Calculated properties

monoclinic Ba2Sb2Se5 (No. 4) | r2SCAN+rVV10 | electrons per atom (filled shells, Ba 5p): 6.0 | band centre from the valence band top (filled shells, Ba 5p): -13.01 eV | electrons per atom (filled shells, Sb 5s): 1.8 | band centre from the valence band top (filled shells, Sb 5s): -8.84 eV | electrons per atom (filled shells, Sb 5p): 2.7 | electrons per atom (filled shells, Se 4p): 4.8
hexagonal CeNiAl (No. 189) | DFT (r2SCAN) | plasma frequency: 1.96 eV | rms Fermi velocity: 2.08 ×10⁵ m/s | resistivity times mean free path: 30.0 ×10⁻¹⁶ Ω m² | lowest plasma frequency: 1.50 eV | highest plasma frequency: 2.66 eV | resistivity times mean free path along best axis: 15.9 ×10⁻¹⁶ Ω m²
orthorhombic Zr3Co (No. 63) | DFT (r2SCAN) | unscreened plasma energy of free electrons: 2.08 eV | least unscreened plasma energy over polarisations: 1.63 eV | lowest plasmon: 16.25 eV | plasmonic quality −ε1/ε2 at 633 nm: 0.03 | sunlight absorbed by an opaque piece: 39 % | daylight through a 10 nm film: 18 %
tetragonal AgGa6 (No. 123) | DFT (r2SCAN) | width of hyperbolic range: 0.00 eV | mean interband ε2 from 800 to 2500 nm: 61
TiNb5Rh6 (Immm) | DFT (r2SCAN) | colour CIELAB (L*): 80 | colour CIELAB (a*): 2 | colour CIELAB (b*): 3 | colour CIELAB (C*): 4
monoclinic RbSrAsS4 (No. 11) | hybrid DFT (HSE06) | theoretical band gap: 3.11 eV
tetragonal Ni5B3 (No. 140) | DFT (r2SCAN) | interband ε2 (3 eV): 7.8 | interband ε2 (5 eV): 8.7
cubic La2Np2O7 (No. 227) | DFT (r2SCAN) | electron density of states mass: 2.5 m_e | effective density of conduction states at 300 K: 1e+20 per cm³ | distance to the next conduction band of its spin: 0.00 eV | distance to the conduction bottom of the other spin: 0.40 eV | hole mass: 23 m_e | hole density of states mass: 14 m_e
orthorhombic Y3RhIr2 (No. 65) | DFT (r2SCAN) | bulk modulus: 130 GPa
tetragonal Y5RhAu4 (No. 123) | DFT (r2SCAN) | bulk modulus: 99 GPa
tetragonal Ag2InGaSe4 (No. 82) | r2SCAN+rVV10 | mean Bader basin volume (Ag): 23.6 Å³ | mean Bader basin volume (In): 21.0 Å³ | mean Bader basin volume (Ga): 14.7 Å³ | mean Bader basin volume (Se): 31.3 Å³
trigonal SiBiP (No. 156) | r2SCAN+rVV10 | theoretical band gap with spin-orbit coupling: 0.00 eV
Hf2MnCo2Al5 (P4/mbm) | DFT (r2SCAN) | mean Bader charge (Hf): 1.38 e | mean Bader charge (Mn): -0.07 e | mean Bader charge (Co): -3.16 e | mean Bader charge (Al): 0.72 e
C13H13N3O2S (P-1) | r2SCAN+rVV10 | electron density of states mass: 8.9 m_e | effective density of conduction states at 300 K: 6.6e+20 per cm³ | distance to the next conduction band: 0.04 eV | hole mass: 12 m_e | hole density of states mass: 9.3 m_e | effective density of valence states at 300 K: 7.2e+20 per cm³
tetragonal Ni4RuGa5 (No. 123) | DFT (r2SCAN) | formation energy: -0.36 eV per atom
triclinic C12H7F4I2NO (No. 2) | r2SCAN+rVV10 | quadrupole coupling size (N): 1.94 MHz | highest NQR line (N): 1.54 MHz